Heusler HfAu2In, Sn substitutional on In, 1 of 8 replaced by r2SCAN meta-GGA -> a 6.744 Å, average distance from the impurity site to the 8 nearest atoms 2.962 Å, change in average atomic volume 0.401 %